Simulation summary

Formula; Symmetry; Case; Theory; Remark; Result
initially adsorbate-free p(2×2) asymmetric-dimer Si(100) slab with F added at an areal density of 13.5 nm⁻²; -; one impact of a neutral 25 eV He atom, 0° off-normal, 0 K slab, initial line of flight 0.72 Å from F (1.0 Å above z = 0) and 1.81 Å from Si (0.2 Å below), depth z positive into the slab from the outermost host atom; r2SCAN molecular dynamics; one trajectory, not a mean; "kinetic energy of the slab (at 12.9 fs) 2.06 eV; kinetic energy of the slab (at 15.1 fs) 2.45 eV; kinetic energy of the slab (at 24 fs) 4.92 eV; kinetic energy of the slab (at 25.1 fs) 6.79 eV; kinetic energy of the slab (at 43.9 fs) 8.64 eV; kinetic energy of the slab (at 58.9 fs) 8.08 eV"
(0001)-oriented α-Al2O3 with a hydroxylated surface (15.3 bridging OH sites/nm²); -; "band of the C-C stretch of CH bonded to two C (mixed with the bend of CH bonded to two C; the 2nd highest in wavenumber of 3 such; one mode per cell) at the reacting site after the step O-H* + SiPh(OMe)3 → O-SiPh(OMe)2* + MeOH, cell area 1.4 nm²"; DFT-PBEsol; "not checked against measurements; the product may have lower forms"; infrared intensity (per cell, field normal to the surface) 0.0 km/mol
supported Ti_5 cluster on a single layer of MoS2; -; lowest-energy isomer identified, without surface reaction; rev-vdW-DF2; "the same calculation in r2SCAN+rVV10 missed its lab check; the intact adatom is only metastable; rests on an intact structure that is metastable against reacting with the surface"; "binding energy per atom against isolated adatoms (positive if bound) 1.23 eV; energy to detach one atom as an isolated adatom 1.66 eV"
intermediate in the aqueous oxidation of the Si-Si bond of Si(OH)-Si at a corner of a ten-atom cage cut from silicon and capped with H, as on a (111) face (a cluster model of silicon) by H2O2 with F⁻; -; "3 further explicit waters, etchant at 1 mol/L, its parts already together, multistep oxidation; at this point: adduct"; ωB97M-V/SMD//B3LYP-D4; -; "Si-Si Wiberg bond order (bond to the leaving group) 0.87; intrinsic atomic orbital charge on the central Si 0.78 e; intrinsic atomic orbital charge on the leaving Si 0.14 e"
gas-phase ligand-exchange reaction BBr(CH2CH3)2 + Zn(C2H5)2 → B(CH2CH3)3 + Zn(C2H5)Br; -; -; ωB97X-D3(BJ); -; "B-Br distance (reacting bond in the first reactant) 1.94 Å; B-Br Mayer bond order (reacting bond in the first reactant) 1.27; Hirshfeld charge on the B in the first reactant 0.17 e; Zn-C distance (reacting bond in the second reactant) 1.96 Å; Zn-C Mayer bond order (reacting bond in the second reactant) 0.97; Hirshfeld charge on the Zn in the second reactant 0.48 e"
otherwise uncovered (110) surface of GaAs; -; reaction CH3* + H* → CH4(g) (recombinative desorption) at two bonded surface atoms (Al-CH3 and As-H), 1.35 nm² surface cell; rev-vdW-DF2//r2SCAN+rVV10; "r2SCAN+rVV10 missed its lab check on barriers; a higher saddle may lie on the way"; "activation barrier 1.34 eV; reverse barrier (from the adsorbed products) 1.49 eV"
activated complex of the insertion SiH2I2(g) + SiHCl(g) → SiH2ISiHClI(g); -; on the S = 0 spin surface; ωB97X-D3(BJ); -; "magnitude of the imaginary frequency 136 cm-1; total Hirshfeld charge on the first reactant's atoms 0.02 e"
precursor complex in the gas-phase ligand metathesis of TaH3F2 with BH3 giving TaH4F and BH2F; -; S = 0; r2SCAN-D4//ωB97X-D3(BJ); not checked against measurements; enthalpy at 298 K relative to the separated reactants -202.7 kJ/mol
wurtzite GaN; P63mc, #186; In–Li complex (In_Ga–Li_Ga), charge 0, spin 1, about C1 symmetry, nucleus: Ga with 4 N at 1.92 to 1.94 Å, 1.94 Å from the atom with the most spin; hybrid DFT (HSE06); the isotropic part lacks core polarization; "principal ⁶⁹Ga hyperfine value (smallest in size) -51.4 MHz; principal ⁶⁹Ga hyperfine value (middle in size) -53.3 MHz; principal ⁶⁹Ga hyperfine value (largest in size) -54.2 MHz"
the gas-phase ligand exchange NbF5 + BBr3 → NbBrF4 + BBr2F; -; -; PBE0-D3(BJ)//ωB97X-D3(BJ); not checked against measurements; reaction enthalpy at 298 K -38.7 kJ/mol
α-quartz SiO2; P3221; vacancy of O next to a vacancy of O, net spin 0 μB at charge 0 and 1 μB at charge -1, in a metastable form at charge 0; hybrid DFT (HSE06); -; "mass-weighted displacement ΔQ between the charge states (0/-1) 3.76 amu^½ Å; largest displacement of an atom between the charge states (0/-1) 0.36 Å"
MgF2 surface with (110) orientation; -; reaction Mg(OH)* + F* + H2O(g) → Mg(OH)2* + HF(g) at a top Mg atom (originally bonded to 5 F), 1.58 nm² surface cell; ωB97M-V//r2SCAN+rVV10; not checked against measurements; reaction energy of the ligand's uptake 0.57 eV
HfSiO4; I41/amd, #141; La–H complex (La_Hf–H_i), charge +2, spin 1, about C1 symmetry, nucleus: O with 1 Si at 1.65 Å and 1 Hf at 2.09 Å, with the most spin; r2SCAN on HSE06 geometries; the defect's images may have set the spin's place; "quadrupole coupling eQVzz/h of ¹⁷O -7.80 MHz; net spin on the atom (in its Voronoi cell) 0.496 electrons"
electron-impact cracking of TaCl4(NiPr2) gas to TaCl4⁺ + NiPr2 + 2e⁻; -; -; B2GP-PLYP-D3(BJ)//ωB97X-D3(BJ); not checked against measurements; thermochemical threshold energy at 0 K 10.60 eV
bare Ta(110); -; "surface Ta atom (bonded to H and 10 Ta, and to N of the adsorbate; 0.1 Å above the adsorbate-free surface's top heavy atom) beside the adsorbed product of the step N2H4 → NHNH2* + H* (N2H4 dissociates at a bond to H), coverage 0.81 per nm²"; RPBE ΔSCF on r2SCAN+rVV10 geometries; the product may have lower forms; "core-level Ta 4f7/2 binding energy (from the Fermi level, calibrated to one measured line) 22.10 eV; core-level Ta 4f7/2 binding-energy shift (relative to the substrate's own line) 0.53 eV"
amorphous In-Ga-Zn oxide (In:Ga:Zn = 5:1:6); -; Zn atom (bonded to 4 O at 1.95 to 2.02 Å), defect-free, quenched sample 7; LAK on r2SCAN geometries; "such values missed their lab check; a learned potential made the glass"; quadrupole coupling C_Q of ⁶⁷Zn -14.1 MHz